With HSE06, we obtain for CaAg2In (space group P4/mmm, tetragonal) a bulk modulus of 49 GPa.
Calculations on Cs2TlCl5 (space group I4mm) with PET-OMAD-S (machine-learned potential) yield a bulk modulus of 10 GPa.
Calculations on Au8SF6 (space group R-3, rhombohedral) with PET-MAD-S 1.6 (machine-learned potential) yield a bulk modulus of 88 GPa.
As measured, TiO2 (P42/mnm) has a bulk modulus of 215 GPa (rutile). With PBEsol, we obtain for rutile TiO2 (space group P42/mnm, tetragonal) a bulk modulus of 227 GPa.
Calculations on In2BiTe (space group R-3m, rhombohedral) with r2SCAN yield a bulk modulus of 47 GPa.
Experiment gives RbCl (Fm-3m) a bulk modulus of 16.16 GPa (rock salt, 300 K, adiabatic, from single-crystal elastic constants, ultrasonic pulse). With PET-OMAD-S (machine-learned potential), we obtain for rocksalt RbCl a bulk modulus of 16 GPa.
Calculations on Cu2AuAg6Sn3 (space group C2/m, monoclinic) with r2SCAN yield a bulk modulus of 98 GPa.
Calculations on Hf4InAl (space group P-6m2, hexagonal) with MACE-MPA-0 (machine-learned potential) yield a bulk modulus of 116 GPa.